Simulation summary

[CCSD(T)//ωB97X-D3(BJ)] reaction NbCl5(PH3)(g) + e⁻ → NbCl5⁺(g) + PH3(g) + 2e⁻ (remark: not checked against measurements): thermochemical threshold energy at 0 K = 10.81 eV
[r²SCAN-D4//ωB97X-D3(BJ)] gas-phase dissociative ionization e⁻ + SeH(OSiMe3) → Se(OSiMe3) + H⁺ + 2 e⁻ (remark: not checked against measurements): thermochemical threshold energy at 0 K = 16.51 eV
[PBE0-D3(BJ)//ωB97X-D3(BJ)] gas-phase ion-pair formation e⁻ + Co(CO)2(NO)(NCMe) → Co(CO)(NO)(NCMe)⁻ (rearranged) + CO⁺ + e⁻, NCMe: acetonitrile (remark: not checked against measurements; the double hybrid and the other functionals disagree): thermochemical threshold energy at 0 K = 14.19 eV
[PBE0-D3(BJ)//ωB97X-D3(BJ)] the gas-phase dissociative electron attachment e⁻ + MnCp(CO)(NCMe) → MnCp(NCMe)⁻ + CO, NCMe: acetonitrile (remark: not checked against measurements; a ground state's spin is unsure): thermochemical threshold energy at 0 K = 0.35 eV
[PBE0-D3(BJ)//ωB97X-D3(BJ)] gas-phase dissociative electron attachment e⁻ + MgCl(NEtMe) → Mg(NEtMe)⁻ + Cl (remark: not checked against measurements): thermochemical threshold energy at 0 K = 3.68 eV
[PBE0-D3(BJ)//ωB97X-D3(BJ)] the gas-phase dissociative ionization e⁻ + Hf(OMe)4(OMe2) → Hf(OMe)4⁺ + Me2O + 2 e⁻ (remark: not checked against measurements): thermochemical threshold energy at 0 K = 9.33 eV
[B2GP-PLYP-D3(BJ)//ωB97X-D3(BJ)] fragmentation of the vapor-phase pyridine complex YCl3(C5H5N) on electron capture into Cl⁻ and YCl2(C5H5N), py: pyridine (remark: not checked against measurements): thermochemical threshold energy at 0 K = 1.78 eV
[r²SCAN-D4//ωB97X-D3(BJ)] gas-phase dissociative ionization e⁻ + MgCp(NEt2) → Mg(NEt2) + Cp⁺ + 2 e⁻ (remark: not checked against measurements): thermochemical threshold energy at 0 K = 11.66 eV
[ωB97M-V//ωB97X-D3(BJ)] gas-phase dissociative ionization e⁻ + TeCl(OtBu) → TeCl + OtBu⁺ (rearranged) + 2 e⁻ (remark: not checked against measurements): thermochemical threshold energy at 0 K = 8.09 eV
[PBE0-D3(BJ)//ωB97X-D3(BJ)] gas-phase ion-pair formation e⁻ + Sn(tBu)(NMe2)2 → Sn(tBu)(NMe2)⁻ + NMe2⁺ (rearranged) + e⁻ (remark: not checked against measurements): thermochemical threshold energy at 0 K = 6.38 eV
[ωB97M-V//ωB97X-D3(BJ)] gas-phase dissociative ionization e⁻ + TeCl(OtBu) → Te(OtBu)⁺ + Cl + 2 e⁻ (remark: not checked against measurements): thermochemical threshold energy at 0 K = 10.69 eV
[B2GP-PLYP-D3(BJ)//ωB97X-D3(BJ)] gas-phase dissociative electron attachment e⁻ + MnCp(CO)(CNMe) → MnCp(CNMe)⁻ + CO, CNMe: methyl isocyanide (remark: not checked against measurements; a ground state's spin is unsure; spin-contaminated; an electronic state is unsure): thermochemical threshold energy at 0 K = 1.00 eV
[B2GP-PLYP-D3(BJ)//ωB97X-D3(BJ)] gas-phase dissociative ionization e⁻ + NbCl4(OSiMe3) → NbCl4⁺ + OSiMe3 + 2 e⁻ (remark: not checked against measurements): thermochemical threshold energy at 0 K = 11.95 eV
[CCSD(T)//ωB97X-D3(BJ)] the gas-phase dissociative electron attachment e⁻ + LaEt3 → LaEt2⁻ (rearranged) + C2H5 (remark: not checked against measurements): thermochemical threshold energy at 0 K = 1.90 eV
[ωB97M-V//ωB97X-D3(BJ)] gas-phase dissociative electron attachment e⁻ + NbCl4(OtBu) → NbCl4 + OtBu⁻ (remark: not checked against measurements): thermochemical threshold energy at 0 K = 1.57 eV
[CCSD(T)//ωB97X-D3(BJ)] gas-phase dissociative ionization e⁻ + YEt2(OH) → YEt(OH)⁺ (rearranged) + C2H5 + 2 e⁻ (remark: not checked against measurements): thermochemical threshold energy at 0 K = 8.10 eV
[CCSD(T)//ωB97X-D3(BJ)] reaction TeCl(NiPr2)(g) + e⁻ → Te(NiPr2)(g) + Cl⁻(g) (remark: not checked against measurements): thermochemical threshold energy at 0 K = -0.80 eV
[r²SCAN-D4//ωB97X-D3(BJ)] gas-phase dissociative electron attachment e⁻ + As(NH2)(NHtBu)2 → As(NHtBu)2⁻ + NH2 (remark: not checked against measurements): thermochemical threshold energy at 0 K = 1.95 eV
[PBE0-D3(BJ)//ωB97X-D3(BJ)] gas-phase dissociative ionization e⁻ + GeCl3(NMe2) → GeCl3 + NMe2⁺ (rearranged) + 2 e⁻ (remark: not checked against measurements): thermochemical threshold energy at 0 K = 8.79 eV
[CCSD(T)//ωB97X-D3(BJ)] gas-phase dissociative ionization e⁻ + ZnCl2(NHMe2) → ZnCl2⁺ + HNMe2 + 2 e⁻ (remark: not checked against measurements): thermochemical threshold energy at 0 K = 12.92 eV
[PBE0-D3(BJ)//ωB97X-D3(BJ)] gas-phase dissociative ionization e⁻ + Si(OMe)3(acac) → Si(OMe)3 + acac⁺ (rearranged) + 2 e⁻, acac: acetylacetonato (remark: not checked against measurements): thermochemical threshold energy at 0 K = 12.58 eV
[r²SCAN-D4//ωB97X-D3(BJ)] gas-phase ion-pair formation e⁻ + Ru(NMe2)2 → Ru(NMe2)⁻ + NMe2⁺ (rearranged) + e⁻ (remark: not checked against measurements): thermochemical threshold energy at 0 K = 8.20 eV
[r²SCAN-D4//ωB97X-D3(BJ)] gas-phase dissociative electron attachment e⁻ + Ga(OH)(Me-amd)2 → Ga(OH)(Me-amd)⁻ + Me-amd, Me-amd: N,N'-dimethylacetamidinato (remark: not checked against measurements): thermochemical threshold energy at 0 K = 2.26 eV
[PBE0-D3(BJ)//ωB97X-D3(BJ)] gas-phase dissociative electron attachment e⁻ + AsCl2(OiPr) → AsCl2 + OiPr⁻ (remark: not checked against measurements): thermochemical threshold energy at 0 K = 1.47 eV
[B2GP-PLYP-D3(BJ)//ωB97X-D3(BJ)] the gas-phase ion-pair formation e⁻ + Ti(NMe2)2(OH) → Ti(NMe2)(OH)⁻ + NMe2⁺ (rearranged) + e⁻ (remark: not checked against measurements; spin-contaminated): thermochemical threshold energy at 0 K = 9.11 eV
[CCSD(T)//ωB97X-D3(BJ)] gas-phase ion-pair formation e⁻ + SeMe(NHtBu) → Se(NHtBu)⁺ + CH3⁻ + e⁻ (remark: not checked against measurements): thermochemical threshold energy at 0 K = 9.88 eV
[B2GP-PLYP-D3(BJ)//ωB97X-D3(BJ)] the gas-phase dissociative ionization e⁻ + MoO2(NMe2) → MoO2 + NMe2⁺ (rearranged) + 2 e⁻ (remark: not checked against measurements): thermochemical threshold energy at 0 K = 9.74 eV
[r²SCAN-D4//ωB97X-D3(BJ)] gas-phase dissociative ionization e⁻ + NbCl4(NHtBu) → NbCl4⁺ + NHtBu + 2 e⁻ (remark: not checked against measurements): thermochemical threshold energy at 0 K = 10.23 eV
[B2GP-PLYP-D3(BJ)//ωB97X-D3(BJ)] gas-phase dissociative electron attachment e⁻ + CoCp(CO)(py) → Co(CO)(py)⁻ + Cp, py: pyridine (remark: not checked against measurements; a ground state's spin is unsure; spin-contaminated): thermochemical threshold energy at 0 K = 1.91 eV
[ωB97M-V//ωB97X-D3(BJ)] the gas-phase dissociative ionization e⁻ + Hf(allyl)(NMe2)3 → Hf(allyl)(NMe2)2⁺ + NMe2 + 2 e⁻ (remark: not checked against measurements): thermochemical threshold energy at 0 K = 8.94 eV
[r²SCAN-D4//ωB97X-D3(BJ)] dissociative electron attachment to gas-phase Sb(NCO)3 producing Sb(NCO)2⁻ and NCO (remark: not checked against measurements): thermochemical threshold energy at 0 K = 1.35 eV
[PBE0-D3(BJ)//ωB97X-D3(BJ)] the gas-phase dissociative ionization e⁻ + SeCl(OSiMe3) → SeCl + OSiMe3⁺ (rearranged) + 2 e⁻ (remark: not checked against measurements): thermochemical threshold energy at 0 K = 8.80 eV